| Crystal | Space group | Case | Functional | Result |
|---|---|---|---|---|
| Bi3S3Te2 | I4/mmm, no. 139 | - | r2SCAN+D3(BJ) | N(E) within ~0.4 eV of EF 0.459 states/eV per atom |
| InGa7Se6S2 | P3m1, no. 156 | under 2 GPa pressure | DD-r2SCANH | calculated band gap 1.98 eV |